DFT results

According to DFT-LDA, Cs2Au2I3Cl3 (space group Fmm2, no. 42) (remark: doubtful: it includes the strain energy of another functional's geometry) has a formation energy of -1.05 eV per atom.